{"compound": "amorphous In-Ga-Zn oxide (In:Ga:Zn = 3:1:1)", "system": "O atom (bonded to 3 In; 3.09 Å from the defect) at an O vacancy holding one H (charge -1; as H on metal; the missing O was bonded to 2 In, 1 Ga and 1 Zn; nearest metals Zn at 2.0 Å, Ga at 2.1 Å, In at 2.3 Å, In at 2.5 Å and In at 3.2 Å)", "method": "r2SCAN", "remark": "such values missed their lab check; a learned potential made the glass; it may ionize in a larger cell; metals trap two of the electrons, and in HSE06 such forms are almost never as stable as charge +1", "quadrupole coupling C_Q of ¹⁷O [MHz]": 3.51, "field-gradient asymmetry η": 0.46}
{"compound": "amorphous GaZnO_x (Ga/Zn = 1/5)", "system": "O atom (bonded to 4 Zn at 1.95 to 2.01 Å), undefected host, quenched structure no. 3", "method": "r2SCAN with semicore states", "remark": "such values missed their lab check; a learned potential made the glass", "quadrupole coupling C_Q of ¹⁷O [MHz]": -2.57}
{"compound": "amorphous InGaO_x (In/Ga = 1/2)", "system": "O atom (bonded to 1 In and 2 Ga at 1.89 to 2.11 Å) (the higher in coupling of 2 such), undefected host, quenched structure no. 5", "method": "LAK on r2SCAN geometries", "remark": "such values missed their lab check; a learned potential made the glass", "quadrupole coupling C_Q of ¹⁷O [MHz]": 4.15}
{"compound": "amorphous GaZnO_x (Ga/Zn = 5/1)", "system": "O atom (of a hydroxyl; neighbours Ga at 1.86 Å (which has 4 O), Ga at 1.89 Å (4 O); H at 1.001 Å; 1.0 Å from the defect) at an O vacancy holding two H (charge +2; as one H on metal and a hydroxyl; the missing O was bonded to 3 Ga; nearest metals Ga at 1.6 Å, Ga at 2.6 Å, Ga at 3.0 Å, Ga at 3.3 Å and Ga at 3.3 Å)", "method": "r2SCAN", "remark": "such values missed their lab check; a learned potential made the glass", "quadrupole coupling C_Q of ¹⁷O [MHz]": 5.28, "field-gradient asymmetry η": 0.54}
{"compound": "amorphous InGaO_x (In/Ga = 3/1)", "system": "O atom (bonded to 2 In and 1 Ga; 3.57 Å from the defect) at interstitial H (charge -1; as a hydroxyl; nearest metals In at 2.5 Å, In at 2.5 Å, In at 2.8 Å, In at 3.0 Å and In at 3.3 Å)", "method": "HSE06 on r2SCAN geometries", "remark": "such values missed their lab check; a learned potential made the glass; it may ionize in a larger cell; metals trap two of the electrons, and in HSE06 such forms are almost never as stable as charge +1; includes a lasting rearrangement of the glass", "quadrupole coupling C_Q of ¹⁷O [MHz]": 5.73}
{"compound": "amorphous Ga2O3 (a-Ga2O3)", "system": "O atom (bonded to 3 Ga; 3.43 Å from the defect) at an O vacancy (charge 0; the missing O was bonded to 3 Ga; nearest metals Ga at 2.1 Å, Ga at 2.1 Å, Ga at 2.3 Å, Ga at 3.0 Å and Ga at 3.2 Å)", "method": "r2SCAN", "remark": "such values missed their lab check; a learned potential made the glass", "quadrupole coupling C_Q of ¹⁷O [MHz]": 6.34, "field-gradient asymmetry η": 0.51}
{"compound": "amorphous In-Ga oxide (In:Ga = 2:1)", "system": "O atom (bonded to 3 In and 1 Ga at 1.91 to 2.30 Å), defect-free, quenched sample 6", "method": "r2SCAN with semicore states", "remark": "such values missed their lab check; a learned potential made the glass", "quadrupole coupling C_Q of ¹⁷O [MHz]": -2.25}
{"compound": "amorphous InZnO_x (In/Zn = 1/2)", "system": "O atom (bonded to 1 In and 3 Zn; 3.15 Å from the defect) at an O vacancy (charge 0; the missing O was bonded to 5 Zn; nearest metals Zn at 1.7 Å, Zn at 1.8 Å, Zn at 2.0 Å, Zn at 2.1 Å and Zn at 2.5 Å)", "method": "LAK on r2SCAN geometries", "remark": "such values missed their lab check; a learned potential made the glass; it may ionize in a larger cell", "quadrupole coupling C_Q of ¹⁷O [MHz]": 2.52}
{"compound": "non-crystalline In–Ga–Zn oxide with [In]:[Ga]:[Zn] = 1:3:6", "system": "O atom (bonded to 1 In and 3 Zn; 3.35 Å from the defect) at interstitial H (charge -1; as H on metal; nearest metals Zn at 1.7 Å, Zn at 1.8 Å, Zn at 1.9 Å, Zn at 2.4 Å and Ga at 3.1 Å)", "method": "HSE06 on r2SCAN geometries", "remark": "such values missed their lab check; a learned potential made the glass; usually not the lowest form at this charge; includes a lasting rearrangement of the glass", "quadrupole coupling C_Q of ¹⁷O [MHz]": -2.60}
{"compound": "amorphous InGaO_x (In/Ga = 1/1)", "system": "O atom (bonded to 1 In and 2 Ga; 3.70 Å from the defect) at two interstitial H from a split H2 (charge 0; as one H on metal and a hydroxyl; the metals nearest to either H are In at 1.8 Å, Ga at 2.3 Å, In at 2.7 Å, In at 2.7 Å and In at 2.8 Å)", "method": "LAK on r2SCAN geometries", "remark": "such values missed their lab check; a learned potential made the glass; the sign means little, as η is near 1", "quadrupole coupling C_Q of ¹⁷O [MHz]": 4.19}
{"compound": "non-crystalline In–Ga–Zn oxide with [In]:[Ga]:[Zn] = 1:1:4", "system": "O atom (bonded to 1 Ga and 3 Zn; to 1 Ga and 2 Zn without the defect; 3.11 Å from the defect) at an O vacancy holding one H (charge +1; as H on metal; the missing O was bonded to 1 In and 2 Zn; nearest metals Zn at 1.7 Å, Zn at 1.7 Å, Zn at 2.8 Å, In at 3.0 Å and In at 3.3 Å)", "method": "r2SCAN", "remark": "such values missed their lab check; a learned potential made the glass; includes a lasting rearrangement of the glass; the sign means little, as η is near 1", "quadrupole coupling C_Q of ¹⁷O [MHz]": 2.28, "field-gradient asymmetry η": 0.98}
{"compound": "non-crystalline In–Ga–Zn oxide with [In]:[Ga]:[Zn] = 1:1:2", "system": "O atom (bonded to 1 In, 1 Ga and 2 Zn at 1.87 to 2.16 Å), undefected host, quenched structure no. 8", "method": "LAK on r2SCAN geometries", "remark": "such values missed their lab check; a learned potential made the glass; the sign means little, as η is near 1", "quadrupole coupling C_Q of ¹⁷O [MHz]": 2.95}
{"compound": "non-crystalline In–Ga–Zn oxide with [In]:[Ga]:[Zn] = 2:1:3", "system": "O atom (bonded to 1 In and 3 Zn; to 1 In and 4 Zn without the defect; 3.96 Å from the defect) at an O vacancy (charge +2; the missing O was bonded to 1 Ga and 3 Zn; nearest metals Zn at 2.2 Å, Ga at 2.2 Å, Zn at 2.2 Å, Zn at 2.6 Å and Ga at 3.2 Å)", "method": "HSE06 on r2SCAN geometries", "remark": "such values missed their lab check; a learned potential made the glass; includes a lasting rearrangement of the glass", "quadrupole coupling C_Q of ¹⁷O [MHz]": 2.10}
{"compound": "non-crystalline In–Ga–Zn oxide with [In]:[Ga]:[Zn] = 1:4:1", "system": "O atom (bonded to 3 Ga; 3.78 Å from the defect) at interstitial H (charge +1; as a hydroxyl; nearest metals Ga at 2.3 Å, Zn at 2.4 Å, Zn at 2.4 Å, Ga at 2.7 Å and Ga at 3.0 Å)", "method": "LAK on r2SCAN geometries", "remark": "such values missed their lab check; a learned potential made the glass", "quadrupole coupling C_Q of ¹⁷O [MHz]": 5.81}
{"compound": "amorphous In-Zn oxide (In:Zn = 5:1)", "system": "O atom (neighbours In at 2.09 Å (which has 5 O), In at 2.12 Å (5 O), In at 2.24 Å (6 O), In at 2.50 Å (5 O); 2.54 Å from the defect) at interstitial H (charge -1; as H on metal; nearest metals In at 1.8 Å, In at 2.2 Å, In at 2.8 Å, In at 3.0 Å and In at 3.3 Å)", "method": "HSE06 on r2SCAN geometries", "remark": "such values missed their lab check; a learned potential made the glass; the structure isn't a minimum in HSE06; usually not the lowest form at this charge; the sign means little, as η is near 1", "quadrupole coupling C_Q of ¹⁷O [MHz]": -3.61, "field-gradient asymmetry η": 0.94}
{"compound": "amorphous In-Ga-Zn oxide (In:Ga:Zn = 3:2:1)", "system": "O atom (bonded to 1 In and 2 Ga at 1.85 to 2.27 Å), defect-free, quenched sample 7", "method": "r2SCAN with semicore states", "remark": "such values missed their lab check; a learned potential made the glass", "quadrupole coupling C_Q of ¹⁷O [MHz]": 2.87}
{"compound": "amorphous InZnO_x (In/Zn = 1/5)", "system": "O atom (bonded to 1 In and 3 Zn; 2.96 Å from the defect) (the lower in coupling of 2 such) at an O vacancy (charge +2; the missing O was bonded to 2 In and 2 Zn; nearest metals Zn at 2.3 Å, Zn at 2.4 Å, In at 2.4 Å, In at 2.7 Å and Zn at 2.9 Å)", "method": "LAK on r2SCAN geometries", "remark": "such values missed their lab check; a learned potential made the glass", "quadrupole coupling C_Q of ¹⁷O [MHz]": -3.49}
{"compound": "amorphous InZnO_x (In/Zn = 1/1)", "system": "O atom (bonded to 2 In and 2 Zn; 3.79 Å from the defect) at interstitial H (charge -1; as H on metal; nearest metals Zn at 1.7 Å, Zn at 1.8 Å, Zn at 2.8 Å, Zn at 3.1 Å and In at 3.5 Å)", "method": "HSE06 on r2SCAN geometries", "remark": "such values missed their lab check; a learned potential made the glass; usually not the lowest form at this charge", "quadrupole coupling C_Q of ¹⁷O [MHz]": 2.85}
{"compound": "non-crystalline In–Ga–Zn oxide with [In]:[Ga]:[Zn] = 1:2:1", "system": "O atom (bonded to 2 Ga and 1 Zn at 1.82 to 1.98 Å), undefected host, quenched structure no. 6", "method": "r2SCAN with semicore states", "remark": "such values missed their lab check; a learned potential made the glass", "quadrupole coupling C_Q of ¹⁷O [MHz]": 5.94}
{"compound": "non-crystalline In–Ga–Zn oxide with [In]:[Ga]:[Zn] = 5:1:6", "system": "O atom (bonded to 1 Ga and 2 Zn; 3.88 Å from the defect) at interstitial H (charge -1; as a hydroxyl; nearest metals Zn at 2.4 Å, In at 2.4 Å, Zn at 2.4 Å, In at 2.5 Å and Zn at 2.9 Å)", "method": "r2SCAN", "remark": "such values missed their lab check; a learned potential made the glass; the structure isn't a minimum in HSE06; it may ionize in a larger cell; metals trap two of the electrons, and in HSE06 such forms are almost never as stable as charge +1", "quadrupole coupling C_Q of ¹⁷O [MHz]": 5.54, "field-gradient asymmetry η": 0.32}
{"compound": "amorphous In-Ga-Zn oxide (In:Ga:Zn = 4:1:1)", "system": "O atom (bonded to 4 In; 3.17 Å from the defect) at an O vacancy with one H 4.0 Å away (charge -1; as H on metal; the missing O was bonded to 4 In; the metals nearest to the vacant site are In at 1.7 Å, In at 1.9 Å, In at 2.0 Å, Zn at 3.7 Å and Ga at 3.8 Å)", "method": "HSE06 on r2SCAN geometries", "remark": "such values missed their lab check; a learned potential made the glass; metals trap two of the electrons, and in HSE06 such forms are almost never as stable as charge +1", "quadrupole coupling C_Q of ¹⁷O [MHz]": -2.34}
{"compound": "amorphous InZnO_x (In/Zn = 2/1)", "system": "O atom (bonded to 4 In at 2.08 to 2.33 Å), undefected host, quenched structure no. 4", "method": "LAK on r2SCAN geometries", "remark": "such values missed their lab check; a learned potential made the glass", "quadrupole coupling C_Q of ¹⁷O [MHz]": 1.65}
{"compound": "non-crystalline In–Ga–Zn oxide with [In]:[Ga]:[Zn] = 2:3:1", "system": "O atom (bonded to 2 In and 1 Ga; 2.95 Å from the defect) at an O vacancy holding two H (charge +2; as one H on metal and a hydroxyl; the missing O was bonded to 1 In and 2 Ga; nearest metals Ga at 1.9 Å, In at 2.1 Å, Ga at 2.5 Å, In at 3.1 Å and Ga at 3.5 Å)", "method": "r2SCAN", "remark": "such values missed their lab check; a learned potential made the glass", "quadrupole coupling C_Q of ¹⁷O [MHz]": 5.32, "field-gradient asymmetry η": 0.49}
{"compound": "amorphous In2O3 (a-In2O3)", "system": "O atom (bonded to 3 In; 2.84 Å from the defect) at interstitial H (charge -1; as H on metal; nearest metals In at 1.8 Å, In at 2.0 Å, In at 3.1 Å, In at 3.2 Å and In at 3.2 Å)", "method": "HSE06 on r2SCAN geometries", "remark": "such values missed their lab check; a learned potential made the glass; usually not the lowest form at this charge", "quadrupole coupling C_Q of ¹⁷O [MHz]": 5.92}